Computed values

PtCu3 (P63/mmc), (0001) surface, 10.6 Å film by DFT-PBEsol -> work function φ 5.2 eV
hexagonal Ta2Fe3Ga (P63/mmc), point defect Hg_Ga, 1 of 6 replaced by DFT (r2SCAN) -> density of electronic states g(E) within roughly 0.4 eV on either side of the Fermi level 0.706 states/eV per atom, spin polarization near E_F 40.86 %, cell spin magnetic moment 30.49 μB, largest single-site spin moment (m_max) 2.120 μB
monoclinic AgCuIn2Se2Te2 (C2) by hybrid DFT (HSE06) -> theoretical largest energy gap near the Fermi level 0.843 eV, theoretical HOMO-LUMO gap 0.843 eV
tetragonal LaPd4Ag2 (I4/mmm), point defect Au_Ag, 1 of 8 replaced by DFT (r2SCAN) -> substitution energy -0.4 eV
AgBS2, (001) film, about 9 Å thick (on the ordered crystal's own axes) by hybrid DFT (HSE06) -> theoretical bandgap 2.8 eV
Sr2Ir3AgGe4 (C222), neutral Ge vacancy (site 1 of 3), 30-atom cell, from the pure elements by DFT-PBEsol -> energy of formation 2.3 eV
monoclinic Na2SrThTe4 (P2/m), point defect Cl_Te (next to 3 Na, 1 Sr and 2 Th), 1 of 16 replaced by hybrid DFT (HSE06) -> substitution energy -0.3 eV
monoclinic ZnInGa (C2/m), (001)-oriented surface, 11.9 Å slab by DFT (r2SCAN) (remark: doubtful) -> density of electronic states g(E) within roughly 0.2 eV on either side of the Fermi level 0.353 states/eV per atom
trigonal NbS (P-3m1), point defect In_Nb, 1 of 18 replaced by PET-OMat-S (machine-learned potential) -> substitution energy 2.5 eV
tetragonal WMoNi2 (P4/mmm), point defect Fe_W, 1 of 8 replaced by PET-OMat-S (machine-learned potential) -> substitution energy 0.1 eV
Zr2CoSi2 (C2/m), (010) surface, 5.8 Å film by DFT (r2SCAN) -> surface formation energy 2.5 J/m²
Mg2AuSn (P4/mmm), Ni substituting for Au, 1 in 8 by hybrid DFT (HSE06) -> substitution energy 0.9 eV
monoclinic RbNaZnS2 (C2/c), neutral point defect v_Rb, 30-atom cell, chemical potentials of the pure elements by DFT-PBEsol -> energy of formation 3.0 eV
tetragonal MgCdSSe (P4/mmm), point defect Zn_Mg, 1 of 8 replaced by MACE-MPA-0 (machine-learned potential) -> substitution energy 1.6 eV
MnInSn (P4/mbm) by DFT (r2SCAN) -> net magnetic moment μ 0.9 μB/atom
rhombohedral Pt3Ni4 (R3m) by MEAM (force field) (remark: without LO-TO splitting) -> highest-frequency Γ mode without LO–TO splitting 284 cm^-1